Ca₃MgOS₃ (space group No. 38)
functional: r2SCAN
remark: doubtful: the cell and its end members may not have kept one structure
energy of mixing from Ca3MgO4 and Ca3MgS4 in the Cmmm structure: 64.97 meV/atom